{"formula": "V5Mo2", "sg": "I4/mmm, No. 139", "case": "at 10 GPa", "xc": "DFT-r2SCAN", "change in volume [%]": -4.185}
{"formula": "SiCl3", "sg": "R-3, No. 148", "case": "at 8 GPa", "xc": "HSE06+D3", "change in volume [%]": -32.87}
{"formula": "BaZnO2", "sg": "Cmcm", "case": "at 15 GPa", "xc": "DFT-r2SCAN", "change in volume [%]": -10.89}
{"formula": "NbSn3S8", "sg": "P-3m1", "case": "at 1 GPa", "xc": "r²SCAN+D3(BJ)", "change in volume [%]": -3.082}
{"formula": "Cd3Mg2SeTe4", "sg": "I-4m2", "case": "at 4 GPa", "xc": "DFT-r2SCAN", "change in volume [%]": -7.902}
{"formula": "1T-PtS2", "sg": "P-3m1", "case": "at 1.5 GPa", "xc": "r²SCAN+D3(BJ)", "change in volume [%]": -4.676}
{"formula": "B2PAs", "sg": "P-4m2", "case": "at 8 GPa", "xc": "DFT-r2SCAN", "change in volume [%]": -4.569}
{"formula": "Mg5Zn2O7", "sg": "I4/mmm", "case": "at 5 GPa", "xc": "DFT-r2SCAN", "change in volume [%]": -2.633}
{"formula": "Ga7Sb5As2", "sg": "R3m", "case": "at 4 GPa", "xc": "DFT-r2SCAN", "change in volume [%]": -5.914}
{"formula": "Ti3Cu2", "sg": "I4/mmm", "case": "at 2 GPa", "xc": "DFT-r2SCAN", "change in volume [%]": -1.444}
{"formula": "AlTe", "sg": "R3m, No. 160", "case": "at 4 GPa", "xc": "r²SCAN+D3(BJ)", "change in volume [%]": -10.71}
{"formula": "ZnGePAs", "sg": "R3m, No. 160", "case": "at 1 GPa", "xc": "DFT-r2SCAN", "change in volume [%]": -1.375}